## Al/Cu(110) (single adatom, 1.5% biaxial compression)
transition-state theory on PBEsol with r2SCAN+rVV10's prefactor results
remark: not checked against measurements; the prefactor is assumed, and may be tenfold off
rate per path of exchange with a surface atom (25 °C): 8.6e+08 s⁻¹
rate per path of exchange with a surface atom (100 °C): 4.6e+09 s⁻¹
rate per path of exchange with a surface atom (250 °C): 3.1e+10 s⁻¹
rate per path of exchange with a surface atom (400 °C): 9.1e+10 s⁻¹